| compound | symmetry | system | functional | remark | mean defect-induced phonon scattering rate at 2 THz [ns⁻¹] | mean defect-induced phonon scattering rate at 3 THz [ns⁻¹] | mean defect-induced phonon scattering rate at 4 THz [ns⁻¹] | mean defect-induced phonon scattering rate at 6 THz [ns⁻¹] | mean defect-induced phonon scattering rate at 8 THz [ns⁻¹] | mean defect-induced phonon scattering rate at 12 THz [ns⁻¹] |
|---|---|---|---|---|---|---|---|---|---|---|
| 4H-silicon carbide | #186 | H_C defect, 4H, C k site, +1 charge state, off-center H, free-carrier scattering neglected, defect concentration 1×10²⁰ cm⁻³ | PBEsol (partly with r²SCAN force constants) + T-matrix and Boltzmann transport | the same calculation in r2SCAN missed its lab check on dopants that give free carriers; the defect's scattering is probably a little low; from a small supercell, whose images affect the defect strongly; rough, as an atom is too loosely held to be harmonic | 5.9 | 100 | 270 | 110 | 150 | 120 |